Q: What does HSE06 hybrid DFT give for NaBiHf<sub>2</sub>O<sub>6</sub> (space group Imm2, #44) (under uniaxial strain of -2% in the [001] direction)?
A: The theoretical band gap is 4.16 eV.